* gallium sesquitelluride (Ga$_{2}$Te$_{3}$) (space group I4$_{1}$md), lattice parameters set to Al$_{2}$Te$_{3}$ values: PBEsol effective mass of electrons 0.33 m0 [experiment: unstrained Ga2Te3 (α, cubic, F-43m): electron mass = 0.39 m_e]
* C$_{34}$H$_{54}$Te$_{2}$ (space group P$\bar{1}$): LDA effective mass of electrons 1.57 m0
* Be$_{2}$SSe (space group I$\bar{4}$2d), (100) in-plane biaxial strain of -2%: r2SCAN (remark: doubtful) effective mass of electrons 0.35 m0
* Ba$_{2}$InGaO$_{5}$ (space group Cm), +1% (001) biaxial strain, out-of-plane dimension fixed: r2SCAN effective mass of electrons 0.34 m0
* thiourea (thiocarbamide) phase VI, under 3 GPa: r2SCAN+D3(BJ)-ATM effective mass of electrons 1.65 m0
* AlAu$_{3}$O$_{6}$ (space group P$\bar{1}$): LDA (remark: doubtful) effective mass of electrons 1.12 m0
* KClF$_{6}$ (space group R$\bar{3}$m): r2SCAN (remark: doubtful) effective mass of electrons 1.75 m0
* wurtzite BeSe (space group P63mc): HSE06 effective mass of electrons 0.38 m0
* cadmium(II) telluride (CdTe) (space group P4$_{2}$/mnm): PBEsol effective mass of electrons 0.07 m0 [experiment: CdTe (phase not stated): electron mass = 0.096 m_e (conduction band minimum at k=0)]
* W$_{4}$Se$_{5}$O$_{3}$ (space group Cm): r2SCAN+D3(BJ) effective mass of electrons 0.50 m0
* Al4PAs3 (space group Amm2): WC effective mass of electrons 0.30 m0
* Se$_{2}$O (space group C2): LDA effective mass of electrons 0.50 m0
* post-aragonite calcium carbonate: r2SCAN (remark: doubtful) effective mass of electrons 1.84 m0
* Rb2Cu2TiS4 (space group P42/mcm), +0.5% biaxial strain in the (001) plane: r2SCAN effective mass of electrons 0.98 m0
* sanmartinite (zinc tungsten oxide): r2SCAN effective mass of electrons 1.42 m0
* C$_{8}$H$_{18}$N$_{2}$Te$_{4}$ (space group C2/m): HSE06+D3(BJ) effective mass of electrons 0.96 m0